Computed values

Calculations on Al$_7$Au$_3$Tm [No. 167] with r2SCAN yield a plasma energy (a) of 4.1 eV and a plasma energy (c) of 2.4 eV.